Within PET-OMat-S+D3(BJ) (machine-learned potential), monoclinic Y4N2STeSe (space group Cm) is found to have a bulk modulus of 62 GPa.